| compound | space group | system | theory | result | experiment |
|---|---|---|---|---|---|
| SnPbSi₂O₈ | Cmmm | - | r2SCAN meta-GGA | density 6.875 g/cm³; mean distance to the nearest neighbour 1.841 Å; lattice constant a 6.326 Å; lattice constant b 6.514 Å; lattice constant c 5.979 Å; mean distance from the Pb site to its 6 nearest neighbours 2.120 Å | - |
| rock-salt calcia | - | biaxial ε∥ = +2%, (110) plane | r2SCAN meta-GGA | density 3.253 g/cm³; mean distance to the nearest neighbour 2.416 Å; shortest distance from O to its first shell of neighbours 2.416 Å; longest distance from O to its first shell of neighbours 2.453 Å; strain normal to the (110) plane -1.048 % | unstrained CaO (lime, cubic, Fm-3m): density = 3.32 g/cm³ |
| In₃AsSb₂ | Pmm2 | - | r2SCAN meta-GGA | density 5.574 g/cm³; mean distance to the nearest neighbour 2.734 Å; lattice constant a 4.531 Å; lattice constant b 13.62 Å; lattice constant c 6.399 Å; mean distance from the In site to its 4 nearest neighbours 2.777 Å | - |
| NaLaSeS | C2/m | - | r2SCAN meta-GGA | density 4.192 g/cm³; mean distance to the nearest neighbour 2.963 Å; lattice constant a 13.76 Å; lattice constant b 4.294 Å; lattice constant c 7.441 Å; β of the conventional cell 100.4 ° | - |
| MgO | I4/m | - | r2SCAN meta-GGA | density 2.381 g/cm³; mean distance to the nearest neighbour 1.927 Å; lattice constant a 8.097 Å; lattice constant c 3.430 Å; mean distance from the Mg site to its 4 nearest neighbours 1.975 Å | MgO (periclase, Fm-3m): density = 3.56 g/cm³ |
| HfTa₃Nb₂C₃ | P3m1 | - | r2SCAN meta-GGA | density 12.21 g/cm³; mean distance to the nearest neighbour 2.203 Å; lattice constant a 3.138 Å; lattice constant c 15.04 Å; mean distance from the Hf site to its 3 nearest neighbours 2.272 Å | - |
| TiCoNiAl3 | I4/mmm | - | r2SCAN meta-GGA | density 5.191 g/cm³; mean distance to the nearest neighbour 2.527 Å; lattice constant a 4.028 Å; lattice constant c 19.44 Å; mean distance from Ni to its 8 nearest neighbours 2.475 Å; mean distance from Co to its 8 nearest neighbours 2.475 Å | - |
| Re₂MoS₃Se₂Te | Cm | - | r2SCAN+D3(BJ) | density 7.746 g/cm³; mean distance to the nearest neighbour 2.421 Å; lattice constant a 17.65 Å; lattice constant b 3.176 Å; lattice constant c 6.764 Å; β of the conventional cell 106.0 ° | - |
| cesium bromide | R3m | - | r2SCAN meta-GGA | density 3.628 g/cm³; mean distance to the nearest neighbour 3.648 Å; lattice constant a 5.037 Å; lattice constant c 26.60 Å; shortest distance from Cs to another atom 3.641 Å | CsBr (cubic, Pm-3m): density = 4.433 g/cm³ |
| In3GaGe4O14 | R-3m | - | HSE06 hybrid DFT | density 6.876 g/cm³; mean distance to the nearest neighbour 1.914 Å; lattice constant a 6.841 Å; lattice constant c 16.60 Å; mean distance from In to its 2 nearest neighbours 2.153 Å; mean distance from Ga to its 2 nearest neighbours 1.908 Å | - |
| TiHfMoC3 | Imm2 | - | r2SCAN meta-GGA | density 9.094 g/cm³; mean distance to the nearest neighbour 2.190 Å; lattice constant a 3.132 Å; lattice constant b 4.433 Å; lattice constant c 9.426 Å; mean distance from the Mo site to its 6 nearest neighbours 2.214 Å | - |
| RhAg | Pm3̄m | - | r2SCAN meta-GGA | density 11.18 g/cm³; mean distance to the nearest neighbour 2.730 Å; lattice constant a 3.152 Å; mean distance from the Ag site to its 8 nearest neighbours 2.730 Å | - |
| LaY₂In₃ | P4/mmm | - | r2SCAN meta-GGA | density 6.556 g/cm³; mean distance to the nearest neighbour 3.278 Å; lattice constant a 3.807 Å; lattice constant c 11.56 Å; mean distance from the Y site to its 14 nearest neighbours 3.490 Å | - |
| sodium chlorostannate | P3̄1m | - | r2SCAN meta-GGA | density 2.765 g/cm³; mean distance to the nearest neighbour 2.534 Å; lattice constant a 6.628 Å; lattice constant c 5.959 Å; mean distance from Cl to its nearest neighbour 2.456 Å | - |
| AlZrZnSn | Pmmm | - | r2SCAN meta-GGA | density 6.738 g/cm³; mean distance to the nearest neighbour 2.913 Å; lattice constant a 4.113 Å; lattice constant b 4.127 Å; lattice constant c 4.389 Å; mean distance from the Al site to its 12 nearest neighbours 2.978 Å | - |
| tungsten mononitride | P6₃mc | - | r2SCAN meta-GGA | density 14.06 g/cm³; mean distance to the nearest neighbour 1.992 Å; lattice constant a 2.898 Å; lattice constant c 6.423 Å; shortest distance from W to another atom 1.992 Å | WN (phase not stated): density = 15940 kg/m³ |